Simulation summary

ordered AlSb₀.₇₅As₀.₂₅ in P4̄3m, silicon on the arsenic site (Si_As) by the study of a defect (r²SCAN+rVV10, against HSE06's band edges) -> defect's formation energy in mid-gap, under the growth that favours it 0.36 eV
Ba₆Mg₂₃ in Fm3̄m by r²SCAN -> volume 30.4 Å³ per atom
Ti2Ta2C3 in R-3m, (10-17) surface by r²SCAN -> adsorption energy of whole H2O in r2SCAN -0.81 eV
Mg₁₇Zn₉NiO₂₇ in R3m by r²SCAN (remark: the magnetic order is undecided) -> net magnetic moment 0.04 μB per atom
LuGaO₃ in P6₃cm by HSE06 -> volume 11.9 Å³ per atom
Li₄MgSb₂ in R3̄m by r²SCAN+rVV10 -> volume 19.9 Å³ per atom
chalcostibite CuSbS₂ in Pnma by HSE06 -> net magnetic moment 0.00 μB per atom
Cu₂ZnSiSe₂S₂ in P1 by r²SCAN -> volume 19.5 Å³ per atom
Sr₈V₆O₁₉ in Pmmm by r²SCAN (remark: the magnetic order is undecided) -> net magnetic moment 0.02 μB per atom
Mg3ZnS4 in Pmn21, (100) surface by r²SCAN -> surface energy 0.60 J/m²
InSn2As in I-42d by r²SCAN+rVV10 -> elongation of the equilibrium shape 1, flatness of the equilibrium shape 1.03, mean surface energy of the equilibrium shape 0.568 J/m², formation energy of a 5 nm particle 0.132 eV per atom, sphericity of the equilibrium shape 0.94
(XeF₂)(IF₅) in I4/m, (121) face by r²SCAN+rVV10 -> surface energy 0.21 J/m²
Mn₂Fe₃Ga₃ in C2/m by r²SCAN -> largest atomic moment 3.33 μB, magnetisation 0.30 T, size of the spin polarisation at Fermi level 20 %, lead of parallel spins over the best other order -14 meV per magnetic atom
InTa2S4 in Imm2, (010) surface by r²SCAN+rVV10 -> surface energy 0.20 J/m²
Sb₂OF₈ in P2/c by r²SCAN+rVV10 -> shear modulus 12 GPa, Young's modulus 31 GPa
Fe3Co4 in I4/mmm, (110) surface by r²SCAN (remark: on (110), nearest to Fe) -> barrier to splitting gaseous H2 in r2SCAN 0.02 eV